{"formula": "Ga5Mg2", "sg": "#139", "xc": "DFT (r2SCAN)", "a [Å]": 8.575, "cell length c [Å]": 7.059, "observed": "a = 8.62, c = 7.11 Å (Ga5Mg2 type)"}
{"formula": "KLi2AgI4", "sg": "Aem2", "xc": "hybrid DFT (HSE06)", "electron effective mass m* [m₀]": 0.37}